First-principles data

crystal & symmetry & case & functional & result \\
\hline
LaSc2Ga3 & P4/mmm & +1.6% biaxial strain in the (001) plane & vdW-DF-cx & volume 21.1 Å³/atom \\
Ag4TiTe4 & I-42m & - & PET-OMAD-S+D3(BJ) (machine-learned potential) & formation energy -0.09 eV/atom \\
Y$_{2}$InBiO$_{7}$ & Ama2 & - & SevenNet-0 (machine-learned potential) & shear modulus (Hill average) 58.19 GPa; Young's modulus (Hill average) 153.8 GPa; highest zone-centre vibration of the computed cell 685.0 cm⁻¹; Poisson's ratio (Hill average) 0.321; longitudinal speed of sound in a polycrystal 5.777 km/s; transverse speed of sound in a polycrystal 2.966 km/s \\
Ba2ZrTaO6 & P4/mmm & - & DFT-HSE06 & density of states within about 0.2 eV of the Fermi level 0.198 states/eV per atom \\